formula & space group & functional & remark & E$_{form}$ [eV atom⁻¹] \\
\hline
Ga$_2$Mo$_3$TiC$_2$ & P3m1 & r2SCAN+D3(BJ)-ATM & doubtful: it includes the strain energy of another functional's geometry & -0.4 \\
GaZn$_2$Sc & P4/mmm & r2SCAN & - & -0.4 \\
In$_2$Ir$_2$Sr & P4/nmm & HSE06 & doubtful: it includes the strain energy of another functional's geometry & -0.3 \\
Zn$_3$NiFeV & I4/mmm & SevenNet-l3i5 (machine-learned potential) & - & -0.1 \\
Rb3TaS2Se2 & Fmm2 & HSE06 & - & -1.3 \\
Co$_2$BaB$_2$ & I4/mmm & PBEsol & - & -0.3 \\
SiGe$_3$S$_8$ & I$\bar{4}$2m & MACE-MPA-0+D3(BJ) (machine-learned potential) & - & -0.5 \\
Ni$_6$Pt & R$\bar{3}$m & PET-OMat-S (machine-learned potential) & - & 0.0 \\
Cu$_2$AgLa$_8$ & C2/m & r2SCAN+SOC & doubtful: it includes the strain energy of another functional's geometry & -0.1 \\
SnGe$_3$ & P2/m & MS-B86bl & doubtful: it includes the strain energy of another functional's geometry & 0.1 \\
Au$_4$InTlK$_2$I$_8$ & P222 & PET-MAD-S 1.6 (machine-learned potential) & - & -0.7 \\
NiRb$_2$H$_4$ & I4/mmm & PBEsol & - & -0.2 \\
Zn$_2$SrK$_2$Se$_3$S & Cm & SevenNet-0+D3(BJ) (machine-learned potential) & - & -1.2 \\
In$_7$Mg$_2$ & P$\bar{3}$1m & LDA & doubtful: it includes the strain energy of another functional's geometry & 0.0 \\
orthorhombic VBiO$_4$ & - & SCAN & doubtful: it includes the strain energy of another functional's geometry & -2.1 \\
Zn$_2$Li$_2$Rb$_2$TeS$_3$ & C2 & r2SCAN & - & -1.2 \\